Simulation summary

r²SCAN gives an O atom (of a hydroxyl; neighbours Zn at 2.09 Å (which has 5 O), In at 2.18 Å (6 O), Zn at 2.28 Å (4 O); H at 0.972 Å; 0.97 Å from the defect) at interstitial H (charge -1; as a hydroxyl; nearest metals Zn at 2.6 Å, Zn at 2.7 Å, In at 2.7 Å, Ga at 3.1 Å and Ga at 3.3 Å) in InGaZnO₄ in the amorphous phase (remark: not checked against measurements; a learned potential made the glass; metals trap two of the electrons, and in HSE06 such forms are almost never as stable as charge +1; includes a lasting rearrangement of the glass; without the cell's charged background, about 0.2 eV higher per unit of positive charge; with the core hole its sign may differ) an initial-state O 1s binding-energy shift (relative to its element's mean in the defect-free film) of 0.91 eV and an initial-state O 1s binding-energy shift (relative to the same atom without the defect) of 0.89 eV.
rev-vdW-DF2 with HSE06 band edges predicts that the hydrogen interstitial (Hᵢ) in cubic AlSb (using elemental reference phases for the atomic chemical potentials) (remark: not checked against measurements) has a formation energy with Fermi level in mid gap of 0.91 eV and a most stable charge with Fermi level in mid gap of -1 e.
RPBE//rev-vdW-DF2 predicts that the reaction HCl* → Cl* + H* on Si-terminated C54-TiSi2(111) precovered with 7.3 Cl per nm² (simulation cell of 1.36 nm² in the surface plane) (remark: not checked against measurements; the surface itself rearranges; the layer rearranges into a lower form than its reference; an adsorbed state may be short-lived; the layer has a lower arrangement that the search missed; may include a further rebuilding of the surface) has a reaction energy (each species adsorbed separately) of -0.62 eV.
ωB97M-V//ωB97X-D3(BJ) predicts that the reaction of TaI₅ with N₂H₄ to form Ta(NH₂NH)I₄ and HI in the gas phase (remark: this method missed its lab check on activation energies) has a transition-state enthalpy at 298 K (relative to the separated reactants, singlet path, step 2 of 2) of -55.5 kJ/mol.
HISS predicts that selenium on the oxygen site (Se_O) in monoclinic HfO₂ (3-coordinate O site, mean O–Hf bond length 2.08 Å, spin-only moments 0 μB (charge +6) and 1 μB (charge +5), charge +5 in a higher-lying local minimum) (remark: it has rearranged away from the named sites; one charge is never the lowest (negative U); an unsure charge correction; such barriers missed their lab check, and real ones can be far lower) has a Marcus capture barrier (electron capture at charge +6) of 0.60 eV.
r2SCAN+rVV10 gives the band of the symmetric Ru-C stretch of CH bonded to two C and Ru (one mode per cell) at the reacting site after the step O-H* + Ru(EtCp)(dmpd) → O-Ru(EtCp)* + Hdmpd (dmpd = 2,4-dimethylpentadienyl) on α-cristobalite SiO2(101) with 4.9 single silanols per nm² (1.6 nm² cell) (remark: the product may have lower forms; less sure, as it couples to atoms that were held) a share of the named motion in the band of 54 %.
PBEsol + Landauer transport predicts that Mn solute at the (10-13)[1-210] STGB in hcp Ru (substituted for Ru, areal solute concentration 2.25 atoms/nm²) (remark: the same calculation in r2SCAN missed its lab check on pure metals' clean boundaries; the functionals differ widely on the added resistance; what a magnetic solute adds depends strongly on the functional; may not be converged) has a specific resistance of one spin channel alone (spin up) of 0.688 fΩ m² and a specific resistance of one spin channel alone (spin down) of 0.752 fΩ m².
transition-state theory on r2SCAN+rVV10 gives the reaction Si-H* + TiI4 → Si-I* + TiHI3 on Si(100)-(2×1), with one H on each dimer atom (1.18 nm² cell, gas at 10 Pa) (remark: this method missed its lab check on sticking probabilities) a Arrhenius activation energy of the reaction from the adsorbed state (250 °C) of 1.02 eV, a log10 of the prefactor of the reaction from the adsorbed state in s⁻¹ (250 °C) of 12.2, a log10 of the rate constant of the reaction from the adsorbed state in s⁻¹ (250 °C) of 2.4, a log10 of the reverse rate constant in s⁻¹ (250 °C) of 8.9 and a log10 of the reaction probability per collision (250 °C) of -11.7.
scalar-relativistic ωB97M-V predicts that an isolated system of one neutral strontium atom and one neutral cesium atom (lowest state found, E(AB) − E(A) − E(B)) (remark: not checked against measurements) has an interaction energy (2.4 Å apart) of 4.265 eV, an interaction energy (2.6 Å apart) of 2.758 eV, an interaction energy (2.8 Å apart) of 1.908 eV, an interaction energy (3 Å apart) of 1.397 eV, an interaction energy (3.25 Å apart) of 0.999 eV and an interaction energy (3.5 Å apart) of 0.577 eV.
LAK on r2SCAN geometries gives interstitial H (charge 0; as H on metal; nearest metals Zn at 1.7 Å, Zn at 2.4 Å, Ga at 2.6 Å, Zn at 2.9 Å and Ga at 3.0 Å) in amorphous ternary oxide containing gallium and zinc in a mole ratio of 1 to 1 (remark: not checked against measurements; a learned potential made the glass; this form is never the stable one in HSE06) a standard deviation of the whole ESR pattern from In, Ga and H hyperfine splittings of 16.2 mT, a standard deviation of the whole ESR pattern from In, Ga and H hyperfine splittings (without the nucleus that adds most) of 1.3 mT and a participation ratio of the spin (as a share of a cell of about 160 atoms) of 0.037.
r2SCAN + T-matrix and Boltzmann transport gives selenium on the germanium site (Se_Ge) in zinc blende GeSi (relaxation time approximation at 300 K, ordered configuration, +1 charge state, spin moment 1 μ_B, defect density 1e20 cm⁻³, carrier scattering excluded) (remark: this method missed its lab check on dopants that give free carriers; leaves out scattering by the defect's spin or reorientation; the real, disordered material conducts heat much less well) a phonon frequency (below which 50% of the heat is carried) of 1.4 THz and a phonon mean free path (below which 50% of the heat is carried) of 360 nm.
LAK on r2SCAN geometries gives a Zn atom (bonded to 4 O at 1.86 to 2.15 Å) in amorphous InGaZnO_x (In/Ga/Zn molar ratio 1/2/1) (undefected host, quenched structure no. 3) (remark: such values missed their lab check; a learned potential made the glass; the sign means little, as η is near 1) a quadrupole coupling C_Q of ⁶⁷Zn of -41.0 MHz.
r²SCAN gives TaN in P-6m2 (WC prototype, tensile loading in the [2-1-10] direction at a fixed negative pressure of magnitude 2 GPa, other stresses relaxed, stress and strain referenced to the hydrostatic state) a distance between the Ta-N neighbours that the load stretches most (at 27.5% tensile strain) of 2.455 Å and a distance between the Ta-N neighbours that the load stretches most (at 30% tensile strain) of 2.456 Å.
RPBE ΔSCF on r2SCAN+rVV10 geometries predicts that a Cl atom (bonded to 3 W of the surface) of reacted TaCl5 (split into Cl4Ta (on W) and Cl (on W)) on uncovered (110) face of tungsten (adsorption density 0.88 nm⁻²) (remark: not checked against measurements; other products may be lower) has a core-level Cl 2p3/2 binding-energy shift (relative to Cl bonded to Ta in gaseous TaCl5, the mean over its unlike such atoms, after adding the adsorbate-free surface's work function) of -1.61 eV.
r2SCAN + dilute-defect thermodynamics predicts that off-center Si on Y's site in YSi in Cmcm (remark: not checked against measurements) has an effective formation energy at low temperature (stoichiometric crystal) of 2.84 eV.
r²SCAN predicts that (Mg, Ta)-codoped w-GaN with Mg on 33.3% and Ta on 16.7% of cation sites (fully relaxed, single Ga₂₄Mg₁₆Ta₈N₄₈ SQS) (remark: not checked against measurements) has an electromechanical coupling kt² of 10.5 %.